Calculated properties

crystal & space group & theory & nearest neighbours (Co–F) [Å] & nearest neighbours (Cu–F) [Å] \\
\hline
CuCoF$_{5}$ & C2/c, monoclinic & r²SCAN+U & 1.86 & 1.89 \\